Simulation summary

## Ba2Gd(CO3)2F3 (space group Pbcn), 300 K
r2SCAN results
single-grain lattice thermal conductivity κl (a axis, 100 nm grain): 1.3 W/mK
phonon thermal conductivity in the b direction inside one 100 nm grain: 1.3 W/mK
lattice thermal conductivity along the c axis within a single 100 nm grain: 1.3 W/mK